{"formula": "bare (110) face of InP", "case": "surface In atom (bonded to 3 P, and to C of the adsorbate; level with the adsorbate-free surface's top heavy atom) beside the adsorbed product of the step InMe3 → InMe2* + Me*, θ = 0.68 nm⁻²", "xc": "r²SCAN+rVV10", "remark": "the product may have lower forms", "minimum In–P bond length [angstrom]": 2.59, "longest In-P bond distance [angstrom]": 2.68, "In–C(ads) bond length [angstrom]": 2.17}